Calculated properties

initially bare Si0.5Ge0.5(100), with buckled dimers (p(2×2)), after adsorbing 0.8 HF per nm², 1.23 nm² cell | r2SCAN+rVV10 (remark: from a provisional projection; one random arrangement of the alloy) | mean ICOHP of the intact back bonds to Ge, Si before the modification (surface Ge bonded to 1 H of the added atoms) -4.75 eV | mean ICOHP of the intact back bonds to Ge, Si after the modification (surface Ge bonded to 1 H of the added atoms) -5.12 eV